According to TASK on r²SCAN geometries, the coherent twin boundary on (111) in GaSb [F-43m] (a rotation twin, repeated every 36 Å) (remark: not checked against measurements; a shift away from the gap comes only from the repetition) has a theoretical band-gap shrinkage of 0.002 eV, a valence band maximum relative to that of the perfect crystal of 0.011 eV and an E<sub>CBM</sub> − E<sub>CBM</sub>(perfect crystal) of 0.009 eV.